Task: estimate the HSE06 result for an interstitial cobalt atom in cubic BAs (q = +1, spin state 2S = 2) (remark: from a small supercell, whose images affect the defect strongly).
Answer: onsite force constant Φii of the cobalt atom along any direction 10.2 eV/Å²